DFT results

With r²SCAN, we obtain for a Zn atom (bonded to 4 O; 2.69 Å from the defect) at interstitial H (charge +1; as a hydroxyl; nearest metals Zn at 2.4 Å, Zn at 2.4 Å, Zn at 2.5 Å, Zn at 2.7 Å and Zn at 2.8 Å) in non-crystalline In–Ga–Zn oxide with [In]:[Ga]:[Zn] = 1:1:4 (remark: such values missed their lab check; a learned potential made the glass) a ⁶⁷Zn NMR quadrupolar coupling parameter C_Q of 15.1 MHz and a quadrupole asymmetry parameter η of 0.86. Calculations on a Zn atom (bonded to 3 O at 1.84 to 1.90 Å) in low-density amorphous structure of InGaZnO4 at 5.24 grams per cubic centimetre (pristine, quenched model 4) with LAK on r²SCAN geometries (remark: such values missed their lab check; a learned potential made the glass) yield a ⁶⁷Zn NMR quadrupolar coupling parameter C_Q of 55.7 MHz. With LAK on r²SCAN geometries, we obtain for a Zn atom (bonded to 3 O; to 4 O without the defect; 3.90 Å from the defect) at an O vacancy holding two H (charge 0; as two H on metals; the missing O was bonded to 2 Ga and 1 Zn; nearest metals Ga at 1.7 Å, Zn at 1.9 Å, Ga at 2.9 Å, Zn at 3.4 Å and Zn at 3.6 Å) in amorphous Ga-Zn mixed oxide with a molar Ga-to-Zn ratio of 1:5 (remark: such values missed their lab check; a learned potential made the glass; includes a lasting rearrangement of the glass) a ⁶⁷Zn NMR quadrupolar coupling parameter C_Q of 47.7 MHz. Calculations on a Zn atom (bonded to 4 O; 3.72 Å from the defect) at an O vacancy holding one H (charge -1; as H on metal; the missing O was bonded to 1 In and 3 Zn; nearest metals Zn at 1.5 Å, Zn at 1.8 Å, In at 2.0 Å, Zn at 2.5 Å and Zn at 3.1 Å) in amorphous In-Zn mixed oxide with a molar In-to-Zn ratio of 1:3 with HSE06 on r²SCAN geometries (remark: such values missed their lab check; a learned potential made the glass; it may ionize in a larger cell; metals trap two of the electrons, and in HSE06 such forms are almost never as stable as charge +1) yield a ⁶⁷Zn NMR quadrupolar coupling parameter C_Q of -12.8 MHz. With HSE06 on r²SCAN geometries, we obtain for a Zn atom (bonded to 4 O at 1.85 to 2.05 Å) in non-crystalline In–Ga–Zn oxide with [In]:[Ga]:[Zn] = 1:2:1 (pristine, quenched model 4) (remark: such values missed their lab check; a learned potential made the glass; the sign means little, as η is near 1) a ⁶⁷Zn NMR quadrupolar coupling parameter C_Q of -23.3 MHz. Calculations on a Zn atom (bonded to 4 O at 1.98 to 2.22 Å) in amorphous Ga-Zn mixed oxide with a molar Ga-to-Zn ratio of 1:2 (pristine, quenched model 1) with r²SCAN (remark: such values missed their lab check; a learned potential made the glass) yield a ⁶⁷Zn NMR quadrupolar coupling parameter C_Q of 31.2 MHz and a quadrupole asymmetry parameter η of 0.41. With HSE06 on r²SCAN geometries, we obtain for a Zn atom (bonded to 4 O; 3.27 Å from the defect) at interstitial H (charge -1; as H on metal; nearest metals Zn at 1.8 Å, In at 1.9 Å, Zn at 3.0 Å, Zn at 3.1 Å and In at 3.2 Å) in amorphous In-Ga-Zn oxide (In:Ga:Zn = 4:2:3) (remark: such values missed their lab check; a learned potential made the glass; usually not the lowest form at this charge) a ⁶⁷Zn NMR quadrupolar coupling parameter C_Q of -15.2 MHz. Calculations on a Zn atom (bonded to 4 O; 3.31 Å from the defect) at an O vacancy holding one H (charge -1; as H on metal; the missing O was bonded to 1 In, 1 Ga and 2 Zn; nearest metals In at 1.7 Å, In at 2.1 Å, Zn at 2.2 Å, Ga at 2.7 Å and Zn at 3.2 Å) in amorphous In-Ga-Zn oxide (In:Ga:Zn = 1:1:2) with HSE06 on r²SCAN geometries (remark: such values missed their lab check; a learned potential made the glass; metals trap two of the electrons, and in HSE06 such forms are almost never as stable as charge +1; includes a lasting rearrangement of the glass) yield a ⁶⁷Zn NMR quadrupolar coupling parameter C_Q of 18.2 MHz. Calculations on a Zn atom (bonded to 4 O at 1.91 to 2.31 Å) in non-crystalline In–Ga–Zn oxide with [In]:[Ga]:[Zn] = 5:1:3 (pristine, quenched model 4) with HSE06 on r²SCAN geometries (remark: such values missed their lab check; a learned potential made the glass) yield a ⁶⁷Zn NMR quadrupolar coupling parameter C_Q of 35.8 MHz. With r²SCAN with semicore states, we obtain for a Zn atom (bonded to 4 O at 1.97 to 2.11 Å) in amorphous In-Ga-Zn oxide (In:Ga:Zn = 1:3:6) (defect-free, quenched sample 4) (remark: such values missed their lab check; a learned potential made the glass) a ⁶⁷Zn NMR quadrupolar coupling parameter C_Q of 45.0 MHz. With LAK on r²SCAN geometries, we obtain for a Zn atom (with a share of the trapped electrons; neighbours O at 1.95, 2.03 and 2.06 Å; nearest metal Ga at 2.42 Å; 1.85 Å from the defect) at an O vacancy (charge 0; the missing O was bonded to 1 In, 1 Ga and 2 Zn; nearest metals Ga at 1.8 Å, Zn at 1.9 Å, Zn at 2.4 Å, In at 2.5 Å and In at 3.4 Å) in amorphous In-Ga-Zn oxide (In:Ga:Zn = 3:1:2) (remark: such values missed their lab check; a learned potential made the glass) a ⁶⁷Zn NMR quadrupolar coupling parameter C_Q of 8.9 MHz and a quadrupole asymmetry parameter η of 0.85. With r²SCAN, we obtain for a Zn atom (neighbours O at 1.94, 1.99 and 2.05 Å; H at 1.59 Å; nearest metal Zn at 3.02 Å; 1.59 Å from the defect) at interstitial H (charge -1; as H on metal; nearest metals Zn at 1.6 Å, Zn at 1.7 Å, Ga at 2.8 Å, Zn at 3.3 Å and Ga at 3.3 Å) in amorphous In-Ga-Zn oxide (In:Ga:Zn = 2:1:2) (remark: such values missed their lab check; a learned potential made the glass; usually not the lowest form at this charge) a ⁶⁷Zn NMR quadrupolar coupling parameter C_Q of 18.9 MHz and a quadrupole asymmetry parameter η of 0.63. Calculations on a Zn atom (bonded to 4 O; 3.81 Å from the defect) at an O vacancy holding two H (charge +2; as one H on metal and a hydroxyl; the missing O was bonded to 1 In, 1 Ga and 2 Zn; nearest metals Ga at 1.7 Å, Zn at 2.1 Å, Zn at 2.3 Å, In at 2.8 Å and Ga at 3.5 Å) in non-crystalline In–Ga–Zn oxide with [In]:[Ga]:[Zn] = 1:3:2 with LAK on r²SCAN geometries (remark: such values missed their lab check; a learned potential made the glass) yield a ⁶⁷Zn NMR quadrupolar coupling parameter C_Q of 27.1 MHz. Calculations on a Zn atom (bonded to 4 O at 1.89 to 2.09 Å) in amorphous In-Ga-Zn oxide (In:Ga:Zn = 4:1:1) (defect-free, quenched sample 4) with r²SCAN (remark: such values missed their lab check; a learned potential made the glass; the sign means little, as η is near 1) yield a ⁶⁷Zn NMR quadrupolar coupling parameter C_Q of -22.5 MHz and a quadrupole asymmetry parameter η of 0.96. Calculations on a Zn atom (bonded to 4 O; 3.54 Å from the defect) at an O vacancy holding two H (charge +2; as one H on metal and a hydroxyl; the missing O was bonded to 2 Ga and 1 Zn; nearest metals Ga at 1.7 Å, Ga at 2.1 Å, Zn at 2.2 Å, Zn at 3.3 Å and Zn at 3.5 Å) in amorphous Ga-Zn mixed oxide with a molar Ga-to-Zn ratio of 1:1 with r²SCAN (remark: such values missed their lab check; a learned potential made the glass) yield a ⁶⁷Zn NMR quadrupolar coupling parameter C_Q of -26.9 MHz and a quadrupole asymmetry parameter η of 0.58. Calculations on a Zn atom (bonded to 4 O; 3.70 Å from the defect) at an O vacancy holding one H (charge +1; as H on metal; the missing O was bonded to 3 In and 1 Zn; nearest metals Zn at 2.1 Å, In at 2.1 Å, In at 2.6 Å, In at 3.1 Å and In at 3.2 Å) in amorphous In-Zn oxide (In:Zn = 1:2) with r²SCAN (remark: such values missed their lab check; a learned potential made the glass) yield a ⁶⁷Zn NMR quadrupolar coupling parameter C_Q of 25.1 MHz and a quadrupole asymmetry parameter η of 0.65. Calculations on a Zn atom (bonded to 4 O; 2.59 Å from the defect) (the lower in coupling of 2 such) at interstitial H (charge -1; as a hydroxyl; nearest metals Zn at 2.3 Å, Zn at 2.3 Å, In at 2.5 Å, Zn at 2.6 Å and Zn at 2.6 Å) in amorphous In-Zn mixed oxide with a molar In-to-Zn ratio of 1:5 with r²SCAN (remark: such values missed their lab check; a learned potential made the glass; it may ionize in a larger cell; metals trap two of the electrons, and in HSE06 such forms are almost never as stable as charge +1; includes a lasting rearrangement of the glass) yield a ⁶⁷Zn NMR quadrupolar coupling parameter C_Q of -17.3 MHz and a quadrupole asymmetry parameter η of 0.11. With LAK on r²SCAN geometries, we obtain for a Zn atom (bonded to 5 O at 1.97 to 2.37 Å) in amorphous In-Zn mixed oxide with a molar In-to-Zn ratio of 1:1 (pristine, quenched model 4) (remark: such values missed their lab check; a learned potential made the glass) a ⁶⁷Zn NMR quadrupolar coupling parameter C_Q of 13.4 MHz.